DFT results

La3PSe6 (space group Cmc2_1, orthorhombic); r2SCAN+rVV10; volume: 30.2 Å³ per atom
BaAuAl6 (space group P4/mmm, tetragonal); r²SCAN; volume: 21.2 Å³ per atom
NaMgBeF5 (space group C2/c); r²SCAN; volume: 11.1 Å³ per atom
EuYF5 (space group C2/c, monoclinic); r²SCAN; volume: 13.6 Å³ per atom